Calculated properties

Au₄AgZn₂Al [R-3m], neutral zinc on the silver site, 32-atom host supercell | DFT (r2SCAN) | electronic density of states near the Fermi level (within about 0.4 eV): 0.252 states/eV per atom
chalcopyrite CdSnAs2 [I-42d], Ga substituting for Cd, 1 in 8 | DFT-PBEsol (remark: doubtful) | energy of substitution: -0.1 eV
Sr2NiPt5Ga8 [Imma], far pair | hybrid DFT (HSE06) | electronic density of states near the Fermi level (within about 0.4 eV): 0.325 states/eV per atom
Ti₃Cu₂(110) slab [I4/mmm], 4.3 Å thick film | BEEF-vdW | work function: 4.4 eV